Simulation summary

1. hexagonal Fe3(BO3)F3 (P6_3/m): HSE06 sizes of the largest moments within atomic spheres (Fe) 3.42 μB
2. monoclinic Sr2ScHfO6 (C2/m): HSE06 sizes of the largest moments within atomic spheres (O) 0.22 μB